According to a symmetry test for piezoelectricity, tetragonal Cl2Cs2F2Pb (I4/mmm) has a largest piezoelectric shear coefficient of 0.0 pC/N.
At the DFT (r2SCAN) level, rhombohedral AgO3Ta (R-3c) shows a largest piezoelectric shear coefficient of 79.6 pC/N and a largest coupling of a shear thickness vibration of 15.2 %.
At the a symmetry test for piezoelectricity level, NaZnP (P63/mmc) shows a largest piezoelectric shear coefficient of 0.0 pC/N.